Computed values

1. α-cristobalite SiO$_2$(101) with OSi(CH3)3 and OH surface densities of 2.4 and 2.4 nm⁻², respectively, band of the symmetric C-H stretch of CH3 bonded to Si (2 modes per cell) at the reacting site before the step O-H* + SiMe3(NMe2) → O-SiMe3* + HNMe2, simulation cell of 1.6 nm²: rev-vdW-DF2 (remark: such values missed their lab check in r2SCAN+rVV10; one of several forms of this termination) harmonic wavenumber (intensity-weighted mean) 2933 cm-1